PBEsol on r2SCAN geometries run on substitutional P on the Ti site in amorphous Ti42Si8N50, averaged over sites (remark: not checked against measurements; a learned potential made the glass) finished: E_f of the substitutional defect relative to bulk P and bulk Ti = 3.14 eV
rev-vdW-DF2//r2SCAN+rVV10 run on initially bare (110)-oriented rutile GeO2 after replacement of 8.4 × 10¹⁴ O atoms/cm² with 2 F per atom removed, simulation cell with a 1.07 nm² cross-section parallel to the surface (remark: sensitive to the slab's thickness) finished: vacuum potential energy step change from the unmodified surface, relative to the deep-slab potential = 1.29 eV
r2SCAN with half a core hole run on amorphous In-Ga-Zn oxide (In:Ga:Zn = 2:3:1), O atom (neighbours Ga at 1.80 Å (which has 5 O), In at 2.03 Å (6 O), In at 2.11 Å (6 O); 3.92 Å from the defect) at an O vacancy (charge 0; the missing O was bonded to 1 In, 1 Ga and 2 Zn; nearest metals Ga at 1.3 Å, Zn at 1.8 Å, Zn at 1.9 Å, In at 2.4 Å and In at 3.3 Å), 1 eV broadening, energy scale calibrated to ZnO's measured peak (remark: not checked against measurements; a learned potential made the glass) finished: σ_peak (O K-edge absorption, 1st of 2 peaks) = 1.29 Mb, O K-edge absorption cross section at the 2nd of 2 peaks = 0.44 Mb
r2SCAN meta-GGA run on ScAl (Pm-3m, no. 221), isolated 0.48 nm thick (110) slab, 2-layer slab at 300 K, current in the [001] direction (remark: not checked against measurements) finished: ballistic conductance normalised to width = 3.67 G₀/nm, ballistic conductance per unit cross-sectional area = 0.596 ×10¹⁵ S/m², ballistic conductance per unit area relative to bulk = 1.57, ratio of electrical conductivity to that of the bulk for a common constant relaxation time = 1.48